According to AM05, MnZnSe₂ (P3m1, No. 156) has a net magnetic moment of 1.25 μB/atom.
At the GGA-PBEsol level, Mn₂AlSb (P2₁, No. 4) (+1.6% biaxial strain in the (100) plane) shows a net magnetic moment of 1.06 μB/atom.